Computed values

## bilayer of WSiGeN4 (N-Ge-N-W-N-Si-N from the bottom) on WSiGeN4 (N-Si-N-W-N-Ge-N from the bottom) in AbBcBbA CbBaBbC stacking, stacking sequence read from the bottom up, capital letters denote anions
rev-vdW-DF2 results
remark: not checked against measurements
ΔE vs. AbBcBbA BaAcAaB stacking: 31.10 meV per unit cell
distance from the top atomic plane of the lower layer to the bottom atomic plane of the upper layer: 2.998 Å
rigid-layer shear mode frequency: 8.9 1/cm
interlayer breathing mode frequency in the rigid-layer approximation: 22.9 1/cm

## bilayer of MoSiGeN4 (N-Si-N-Mo-N-Ge-N from the bottom) on WSi2N4 in AbBcBbA CbBaBbC stacking, stacking listed bottom to top, anions in uppercase, layers strained to a common in-plane lattice constant
optB86b-vdW results
remark: not checked against measurements
ΔE vs. AbBcBbA BaAcAaB stacking: 42.88 meV per unit cell
distance from the top atomic plane of the lower layer to the bottom atomic plane of the upper layer: 3.118 Å
potential step ΔV (upper minus lower vacuum): -566.3 mV
rigid-layer shear mode frequency: 8.1 1/cm
interlayer breathing mode frequency in the rigid-layer approximation: 26.9 1/cm